DFT results

r2SCAN+rVV10 run on Co2AsTe2, 2D sheet, 2L, parallel orientation, Te eclipsing Te finished: density of states within about 0.2 eV of the Fermi level = 0.442 states/eV per atom, binding energy of the two layers = 0.248 J/m²
LDA run on cobalt(II) selenide, 2D sheet, two stacked monolayers, same orientation, selenium over hollow sites finished: density of states within about 0.2 eV of the Fermi level = 0.964 states/eV per atom, binding energy of the two layers = 0.208 J/m²
LDA (VWN) run on Ta2CSeTe, sheet, two layers, parallel, Te over Ta finished: density of states within about 0.2 eV of the Fermi level = 0.184 states/eV per atom
HSE06+D3(BJ) run on NiTe, sheet, two layers, parallel, Te over Ni finished: density of states within about 0.2 eV of the Fermi level = 0.544 states/eV per atom